First-principles data

| crystal | space group | system | method | remark | result |
|---|---|---|---|---|---|
| NiAl | Pm-3m | randomly placed Ar atoms on Al sites, 6.1 per 100 lattice sites, or 12% of the Al sites, atoms at rest, averaged over directions | r2SCAN + Kubo-Greenwood on PBEsol geometries | the lattice partly rebuilt itself on relaxing; a cell changed shape, which a film might not allow | residual resistivity ρ0 75.7 μΩ·cm; specific residual resistivity of the defects ρ0/c 12 μΩ cm per % of sites |
| Al3Zr | Pm-3m | antisite disorder, long-range order parameter 0.00, where 1 is ordered and 0 random, atoms at rest, averaged over directions | LDA + Kubo-Greenwood on PBEsol geometries | not checked against measurements; the lattice partly rebuilt itself on relaxing; a cell changed shape, which a film might not allow | residual resistivity ρ0 147 μΩ·cm |
| NiSi | Pnma | randomly placed Ti atoms on Ni sites, 12.0 per 100 lattice sites, or 24% of the Ni sites, atoms at rest, averaged over directions | PBEsol + Kubo-Greenwood | the lattice partly rebuilt itself on relaxing; a cell changed shape, which a film might not allow | residual resistivity ρ0 190 μΩ·cm; specific residual resistivity of the defects ρ0/c 16 μΩ cm per % of sites |
| rhodium metal | Fm-3m, No. 225 | random substitution of rhodium by indium, N_defects/N_sites = 12.0/100, static ions, directional average | r2SCAN + Kubo-Greenwood on PBEsol geometries | - | residual resistivity ρ0 42.8 μΩ·cm; specific residual resistivity of the defects ρ0/c 3.6 μΩ cm per % of sites |
| scandium monosilicide | Cmcm, No. 63 | random distribution of silicon vacancies, defect site fraction 6.2/100 overall, 12% on Si sites, FM initial guess, static ions, mean over x, y and z, σ = σ_↑ + σ_↓ | LDA + Kubo-Greenwood on PBEsol geometries | spin mixing could raise it; from only two cells; relaxed without spin | residual resistivity ρ0 119 μΩ·cm; specific residual resistivity of the defects ρ0/c 19 μΩ cm per % of sites |
| Ta | Im-3m | randomly placed W atoms on Ta sites, 6.0 per 100 lattice sites, atoms at rest, averaged over directions | PBEsol + Kubo-Greenwood | - | residual resistivity ρ0 3.1 μΩ·cm; specific residual resistivity of the defects ρ0/c 0.52 μΩ cm per % of sites |
| cobalt disilicide | Fm-3m, No. 225 | random substitution of cobalt by argon, 5.8 defects per 100 lattice sites, i.e. 17% of the Co sublattice, static lattice, directionally averaged | LDA + Kubo-Greenwood on PBEsol geometries | the lattice partly rebuilt itself on relaxing; a cell changed shape, which a film might not allow | residual resistivity ρ0 254 μΩ·cm; specific residual resistivity of the defects ρ0/c 44 μΩ cm per % of sites |
| RhAl | Pm-3m | randomly placed W atoms on Rh sites, 11.8 per 100 lattice sites, or 24% of the Rh sites, atoms at rest, averaged over directions | PBEsol + Kubo-Greenwood | - | residual resistivity ρ0 153 μΩ·cm; specific residual resistivity of the defects ρ0/c 13 μΩ cm per % of sites |
| Ru | P63/mmc | randomly placed Pd atoms on Ru sites, 3.1 per 100 lattice sites, atoms at rest, averaged over directions | PBEsol + Kubo-Greenwood | - | residual resistivity ρ0 5.8 μΩ·cm; specific residual resistivity of the defects ρ0/c 1.9 μΩ cm per % of sites |
| titanium disilicide | Fddd, No. 70 | random substitution of titanium by hafnium, 24.8 defects per 100 lattice sites, i.e. 74% of the Ti sublattice, static lattice, directionally averaged | LDA + Kubo-Greenwood on PBEsol geometries | over 15% unsure, as the sampled cells differ; the extrapolation to zero broadening is over 20% unsure; unreliable and perhaps mostly an artifact, as the method gives even the perfect crystal a sizable resistivity | residual resistivity ρ0 3.5 μΩ·cm; specific residual resistivity of the defects ρ0/c 0.14 μΩ cm per % of sites |
| Ni45Al30N25 with an amorphous structure | - | quenched from the melt, spins initialised parallel, no thermal vibrations, 1/ρ = 1/ρ↑ + 1/ρ↓ | PBEsol + Kubo-Greenwood | this method missed its lab check on glasses; spin mixing could raise it; the true value may be far higher, owing to localization; its elements have begun to separate, so it may depend on the cell's size; a learned potential made the glass | residual resistivity 280 μΩ·cm |
| aluminum | Fm-3m, No. 225 | random substitution of aluminum by hafnium, N_defects/N_sites = 12.0/100, static ions, directional average | r2SCAN + Kubo-Greenwood on PBEsol geometries | - | residual resistivity ρ0 62.1 μΩ·cm; specific residual resistivity of the defects ρ0/c 5.2 μΩ cm per % of sites |
| cobalt monosilicide | P2_13, No. 198 | C atoms randomly occupying interstitial sites, 3.1 for every 100 sites of the host lattice, starting from ferromagnetic order, stationary atoms, mean over transport directions, conductivities of both spins summed | r2SCAN + Kubo-Greenwood on PBEsol geometries | not checked against measurements; spin mixing could raise it; unreliable and perhaps mostly an artifact, as the method gives even the perfect crystal a sizable resistivity; the host has few or slow carriers, so it may be off severalfold; the interstitials may not be on their most stable site; another site could change it twofold or more; this functional tends to overestimate metals' moments | residual resistivity ρ0 428 μΩ·cm; specific residual resistivity of the defects ρ0/c 140 μΩ cm per % of sites |
| vanadium trialuminide | I4/mmm, No. 139 | anti-site disordering, D0_22-type, order parameter η = 0.75 (η = 1 ordered, η = 0 random), moments initialized parallel, no thermal atomic motion, isotropic average, spin-up and spin-down conductivities summed | LDA + Kubo-Greenwood on PBEsol geometries | not checked against measurements; spin mixing could raise it; unreliable and perhaps mostly an artifact, as the method gives even the perfect crystal a sizable resistivity; the host has few or slow carriers, so it may be off severalfold | residual resistivity ρ0 250 μΩ·cm |
| scandium trialuminide | Pm-3m, No. 221 | random substitution of scandium by molybdenum, 12.0 defects per 100 lattice sites, i.e. 48% of the Sc sublattice, static lattice, directionally averaged | r2SCAN + Kubo-Greenwood on PBEsol geometries | - | residual resistivity ρ0 120 μΩ·cm; specific residual resistivity of the defects ρ0/c 10 μΩ cm per % of sites |
| tungsten carbide | P-6m2, No. 187 | random substitution of tungsten by tantalum, 11.8 defects per 100 lattice sites, i.e. 24% of the W sublattice, static lattice, directionally averaged | LDA + Kubo-Greenwood on PBEsol geometries | - | residual resistivity ρ0 26.5 μΩ·cm; specific residual resistivity of the defects ρ0/c 2.3 μΩ cm per % of sites |